Simulation summary

Crystal, Case, Theory, Remark, Reaction energy (each species adsorbed separately) [eV]
the reaction RuO(Me-amd)* → RuO* + Me-amd* on Ru(10-11), "Me-amd: N,N'-dimethylacetamidinate", RPBE//rev-vdW-DF2, this method puts whole depositions too far uphill, -0.20